Simulation summary

Crystal; System; Theory; Refractive index at 775 nm (for photon energies below the direct gap); Δn at 775 nm (for hν < direct E_g)
wurtzite-derived Mg₂SbN₃; gap: HSE06, wavelength: 775, thickness: 500; r2SCAN with independent particles and HSE06's gap, at 775 nm; 2.231; 0.056